tetragonal CuSiP$_2$ (space group #122)
functional: r2SCAN meta-GGA
softest optical mode frequency at q = 0 (negative if unstable): 108.6 cm^-1

Pt2Cu2AsPS4 (space group Cm)
functional: HISS+SOC
remark: doubtful
calculated minimum direct energy gap: 1.760 eV

tetragonal Ir$_6$RuV (space group #123)
functional: AM05
calculated electronic band gap: 0.0 eV

hexagonal IrCaB (space group #187)
functional: DFT-LDA
softest optical mode frequency at q = 0 (negative if unstable): 139.3 cm^-1

LuCoIn5 (space group P4/mmm)
functional: r2SCAN meta-GGA
D$_{calc}$: 8.917 g/cm3
mean nearest-neighbor separation: 2.823 Å
cell parameter a: 4.518 Å
unit-cell parameter c: 7.373 Å
mean distance between the lutetium site and the 12 closest atoms: 3.190 Å

tetragonal Cd$_2$GeS$_4$ (space group #121)
functional: RPA@r2SCAN
ΔH$_f$: -0.7 eV/atom

orthorhombic Cu$_2$CdBaO$_4$ (space group #65)
functional: HISS
cell volume per atom: 16 Å3/atom

hexagonal ZnRbSb (space group #187), in the unit cell of KZnSb
functional: SCAN0
calculated electronic band gap: 1.9 eV

Fr2NaH3 (space group I4/mmm)
functional: GGA-PBEsol
electron effective mass: 0.63 m₀

MgBeHg2Te4 (space group I-42m)
functional: r2SCAN+SOC
calculated electronic band gap: 0.8 eV

monoclinic Ga$_2$In$_2$TeSe$_2$S (space group #8)
functional: SevenNet-0+D3(BJ) (machine-learned potential)
ΔH$_f$: -0.5 eV/atom

orthorhombic W$_2$Hf$_2$CN$_2$ (space group #44)
functional: MACE-MPA-0 (machine-learned potential)
bulk elastic modulus: 271 GPa